compound, theory, In-H distance (centre to ligand) [Å], In-P distance (centre to ligand) [Å], intrinsic atomic orbital charge on the central In [e], Bader charge on the central In [e]
gaseous InH3(PMe3), PBE0-D3(BJ), 1.740, 2.665, 0.20, 1.02